Sr2PbN (Cmcm); rev-vdW-DF2; mass density: 6.30 g/cm^3; ΔE vs. competing phases: 8 meV atom⁻¹; DOS at EF: 0.25 per eV per atom
Cs2O (caesium oxide) (P-3m1); r2SCAN+rVV10; mass density: 4.81 g/cm^3; ΔE vs. competing phases: -147 meV atom⁻¹; E_coh: 2.66 eV/atom [lab value: Cs2O (R-3m): density 4.65 g/cm³, cohesive energy 2.47 eV per atom (atomization enthalpy at 298 K, from measured heats, thermochemical cycle)]
YRhGeH (P-6m2); DFT-r2SCAN; mass density: 7.36 g/cm^3; E_coh: 4.77 eV/atom; DOS at EF: 0.453 per eV per atom
Rb4AgSnBi2 (Pma2); r2SCAN+rVV10; mass density: 5.07 g/cm^3; ΔE vs. competing phases: 51 meV atom⁻¹; E_coh: 2.25 eV/atom; DOS at EF: 0.07 per eV per atom
ordered Mg0.5Cd0.5Pd (P4/mmm); DFT-r2SCAN; mass density: 8.91 g/cm^3; ΔE vs. competing phases: -6 meV atom⁻¹; E_coh: 3.35 eV/atom; DOS at EF: 0.25 per eV per atom
tetragonal silver cadmium iodide (I-42m); r2SCAN+rVV10; mass density: 5.41 g/cm^3; ΔE vs. competing phases: 21 meV atom⁻¹; E_coh: 2.36 eV/atom
Ca4Ru7Sb6 (Im-3m); DFT-r2SCAN; mass density: 8.03 g/cm^3; ΔE vs. competing phases: 148 meV atom⁻¹; E_coh: 4.41 eV/atom; DOS at EF: 0.72 per eV per atom
CaUF6 (Amm2); r2SCAN+U; mass density: 6.49 g/cm^3